DFT results

We ran r²SCAN+rVV10 on H$_{2}$O adsorption on Si(100)-2×1 with a single H on each atom of every dimer (molecular adsorption, coverage 0.85 nm⁻²) (remark: not checked against measurements) and found that its adsorption energy (negative if bound) is -0.25 eV.
When the reaction O-[C4H12NSi]* + MoO2Cl2 → O-MoOCl2(O[C4H12NSi])* at a full inhibitor layer of bis(dimethylamino)dimethylsilane (bound by SiMe2(NMe2)2 + H* → SiC4H12N* + C2H7N; 2.3 per nm²), less one molecule per cell, on hydroxylated m-ZrO$_{2}$($\bar{1}$11) surface (4.5 bridging OH/nm²) (supercell area of 1.33 nm²) is calculated with r²SCAN+rVV10 (remark: not checked against measurements), the E$_{TS}$ relative to the separated reactants is 0.41 eV and the activation barrier relative to the adsorbed state is 3.23 eV.
When the reaction [C3H7O]* + MoO2Cl2 → Cl* + [C3H7O]MoO2Cl at a full inhibitor layer of isopropanol (bound by iPrOH + OH* → C3H7O* + H2O; 3.6 per nm²) on amorphous Al$_{2}$O$_{3}$ surface with an OH density of 7.2 nm⁻² (at a gas pressure of 10 Pa, in a 1.11 nm² simulation cell) is calculated with transition-state theory on r²SCAN+rVV10 (remark: not checked against measurements; from a constrained structure, not a true saddle; one patch of a glass that a learned potential made; the constraint may raise the top; the slab has a lower form; the true top may be higher; with estimated vibrations), the log10 of the pre-exponential factor for the reaction from the adsorbed state in s⁻¹ at 400 °C is 13.2 and the log k (base 10, k in s⁻¹) for the surface reaction from the adsorbed state at 400 °C is 9.0.
When AlMeCl2 adsorbed on bare C54-TiSi2(001) (coverage 0.64 per nm², intact) is calculated with optB88-vdW (remark: the thin slab distorts; the surface is metastable, as it has a lower form; at best metastable, as a reacted form is lower in r2SCAN+rVV10), the shortest bond from adsorbate Cl to surface Ti is 2.55 Å.
When SiH$_{3}$(NiPr$_{2}$) at the β-Si$_{3}$N$_{4}$(0001) surface with F and NH densities of 6.0 and 6.0 per nm² (molecular adsorption, coverage 0.67 nm⁻²) is calculated with r²SCAN+rVV10, the energy cost of deforming the surface to its adsorbed geometry is 0.01 eV, the adsorbate preparation energy is 0.02 eV, the interaction energy between the deformed adsorbate and the deformed surface is -0.60 eV and the nonlocal correlation contribution to the adsorption energy (dispersion) is -0.39 eV.
We ran r²SCAN+rVV10 on the reaction H* + H* → H2(g) (recombinative desorption) at two neighbouring atoms of a step's edge (Si-H and Ge-H) on H-terminated Si(001)-(2×1) with nonrebonded SB steps (surface supercell of 4.73 nm²) (remark: not checked against measurements; a state with two lone dangling bonds may have a lower, spin-polarized form) and found that its energy change of reaction up to the adsorbed products is 2.20 eV.
When the reaction MoOCl4* + H* → MoOCl3* + HCl* on Si-terminated tetragonal MoSi2(112) is calculated with RPBE//rev-vdW-DF2 (remark: this method puts whole depositions too far uphill; the surface itself rearranges), the surface reaction energy ΔE, each adsorbate in its own cell is 0.65 eV.
We ran ωB97M-V//r²SCAN+rVV10 on the reaction PhSH → SPh* + H* (by S-H scission, opening one of the surface's Si-O bonds; PhSH = benzenethiol) on amorphous SiO$_{2}$ surface with an OH density of 4.1 nm⁻² (supercell area of 1.45 nm²) (remark: r2SCAN+rVV10 missed its lab check on barriers; one patch of a glass that a learned potential made; the slab has a lower form) and found that its activation barrier relative to the adsorbed state is 1.68 eV and its E$_{TS}$ relative to the separated reactants is 0.69 eV.
We ran binary-encounter-Bethe (BEB) theory on Hartree-Fock orbitals with an ωB97M-V threshold on gaseous InCl2(NH3) (name: amminedichloroindium) (remark: not checked against measurements) and found that its peak total electron-impact ionisation cross-section is 13.3 Å² and its electron energy E$_{max}$ at peak ionization cross section is 72 eV.
We ran r²SCAN + defect scattering theory on a Ta substitutional in Ru (space group No. 194) and found that its isotropic average of the dilute-limit defect resistivity per at.% is 2.89 μΩ cm per at.%, its dilute-limit defect resistivity per at.% for current along a is 3.10 μΩ cm per at.% and its c-axis residual resistivity per atomic percent in the dilute limit is 2.48 μΩ cm per at.%.
When gaseous Zr(MeCp)(OMe) (name: methoxo(methylcyclopentadienyl)zirconium) is calculated with PBE0-D3(BJ)//ωB97X-D3(BJ) (remark: not checked against measurements), the VIE is 5.65 eV, the adiabatic ionization potential is 5.59 eV and the EA (vertical) is 0.28 eV.
When a Co-for-Ga substitution in alpha-GaN (charge 0, spin 2, about Cs symmetry, nucleus: Co with 4 N at 1.94 to 1.96 Å, part of the defect and with the most spin) is calculated with r²SCAN on HSE06 geometries (remark: not checked against measurements), the quadrupolar coupling constant C$_{Q}$ of ⁵⁹Co is 180 MHz.